First-principles data

- YPdGe (Pnma), compare: elements: BEEF-vdW E_f (BEEF-vdW) -0.944 eV per atom, BEEF-vdW ensemble standard deviation of the formation energy 0.115 eV per atom